First-principles data

Within transition-state theory on optB88-vdW//r2SCAN+rVV10 (no better than guessing on published processes), the initial uptake of RuO4 after the inhibitor ethanol (100 Pa; a layer with a one-molecule gap in each cell wherever it stays) on bare TiN(100) versus amorphous SiO₂ with 4.1 OH per nm² (partial pressure of the precursor: 10 Pa) (remark: r2SCAN+rVV10 missed its lab check on sticking probabilities; first steps on ideal surfaces, not a film's selectivity; one patch of a glass that a learned potential made; the limits are for a further step that takes 1 s or no time; the slab has a lower form; this approach missed its lab check on selectivity; uptake on TiN(100) is rough) is found to have a lower limit of log10 of the uptake rate on TiN(100) over that on SiO2 (150 °C) of 10.1, a lower limit of log10 of the uptake rate on TiN(100) over that on SiO2 (250 °C) of 9.0, a lower limit of log10 of the uptake rate on TiN(100) over that on SiO2 (350 °C) of 8.2, a upper limit of log10 of the uptake rate on TiN(100) over that on SiO2 (150 °C) of 22.2, a upper limit of log10 of the uptake rate on TiN(100) over that on SiO2 (250 °C) of 21.1 and a upper limit of log10 of the uptake rate on TiN(100) over that on SiO2 (350 °C) of 20.3.